PBEsol predicts that a (10-10) slab of Hf<sub>6</sub>GaSb<sub>2</sub> [No. 189] (19.4 Å film) has a calculated band gap of 0.00 eV.